DFT results

We ran DFT (r2SCAN) on Ti6C4Bi (space group Cmcm) and found that its states at the Fermi level per eV per atom of its element (Ti 3d) is 0.49, its states at the Fermi level per eV per atom of its element (C 2p) is 0.048, its states at the Fermi level per eV per atom of its element (Bi 6s) is 0.004 and its states at the Fermi level per eV per atom of its element (Bi 6p) is 0.14. We ran DFT (r2SCAN) on tetragonal La2Ni4InSn3 (space group P-4m2, tetragonal) and found that its states at the Fermi level per eV per atom of its element (La 5d) is 0.84, its states at the Fermi level per eV per atom of its element (La 4f) is 0.085, its states at the Fermi level per eV per atom of its element (Ni 3d) is 0.69, its states at the Fermi level per eV per atom of its element (In 5s) is 0.040, its states at the Fermi level per eV per atom of its element (In 5p) is 0.47 and its states at the Fermi level per eV per atom of its element (Sn 5s) is 0.033. When cubic ScRu2In (space group Fm-3m, cubic) is calculated with DFT (r2SCAN), the states at the Fermi level per eV per atom of its element (Sc 3d) is 0.37, the states at the Fermi level per eV per atom of its element (Ru 4d) is 1.72, the states at the Fermi level per eV per atom of its element (In 5s) is 0.22 and the states at the Fermi level per eV per atom of its element (In 5p) is 0.38. When orthorhombic Sc3Mo (space group Pnma, orthorhombic) is calculated with DFT (r2SCAN), the states at the Fermi level per eV per atom of its element (Sc 3d) is 0.57 and the states at the Fermi level per eV per atom of its element (Mo 4d) is 0.49. When monoclinic Sc2ON (space group C2/c, monoclinic) is calculated with DFT (r2SCAN), the states at the Fermi level per eV per atom of its element (Sc 3d) is 0.44, the states at the Fermi level per eV per atom of its element (O 2p) is 0.047 and the states at the Fermi level per eV per atom of its element (N 2p) is 0.046. When orthorhombic FeCu6Zn5 (space group Cmmm, orthorhombic) is calculated with DFT (r2SCAN), the states at the Fermi level per eV per atom of its element (Fe 3d) is 1.17, the states at the Fermi level per eV per atom of its element (Cu 3d) is 0.084 and the states at the Fermi level per eV per atom of its element (Zn 3d) is 0.007. We ran DFT (r2SCAN) on cubic TiPtAuZn (space group F-43m, cubic) and found that its states at the Fermi level per eV per atom of its element (Ti 3d) is 1.58, its states at the Fermi level per eV per atom of its element (Pt 5d) is 0.33, its states at the Fermi level per eV per atom of its element (Au 5d) is 0.17 and its states at the Fermi level per eV per atom of its element (Zn 3d) is 0.007. When beta1-Mg3In is calculated with DFT (r2SCAN), the states at the Fermi level per eV per atom of its element (In 5s) is 0.077 and the states at the Fermi level per eV per atom of its element (In 5p) is 0.65. We ran DFT (r2SCAN) on orthorhombic CaPtAl3 (space group Pnma, orthorhombic) and found that its states at the Fermi level per eV per atom of its element (Ca 3d) is 0.26, its states at the Fermi level per eV per atom of its element (Pt 5d) is 0.14 and its states at the Fermi level per eV per atom of its element (Al 3p) is 0.26. When monoclinic Sc6GeAs3S2 (space group C2/m, monoclinic) is calculated with DFT (r2SCAN), the states at the Fermi level per eV per atom of its element (Sc 3d) is 0.32, the states at the Fermi level per eV per atom of its element (Ge 4s) is 0.001, the states at the Fermi level per eV per atom of its element (Ge 4p) is 0.17, the states at the Fermi level per eV per atom of its element (As 4s) is 0.001, the states at the Fermi level per eV per atom of its element (As 4p) is 0.064 and the states at the Fermi level per eV per atom of its element (S 3p) is 0.036. We ran DFT (r2SCAN) on cubic HfNiPtAl (space group F-43m, cubic) and found that its states at the Fermi level per eV per atom of its element (Hf 5d) is 0.66, its states at the Fermi level per eV per atom of its element (Ni 3d) is 0.78, its states at the Fermi level per eV per atom of its element (Pt 5d) is 0.31 and its states at the Fermi level per eV per atom of its element (Al 3p) is 0.33. When orthorhombic SrCaRu2O6 (space group Pmc21, orthorhombic) is calculated with DFT (r2SCAN), the states at the Fermi level per eV per atom of its element (Sr 4d) is 0.025, the states at the Fermi level per eV per atom of its element (Ca 3d) is 0.024, the states at the Fermi level per eV per atom of its element (Ru 4d) is 0.99 and the states at the Fermi level per eV per atom of its element (O 2p) is 0.14.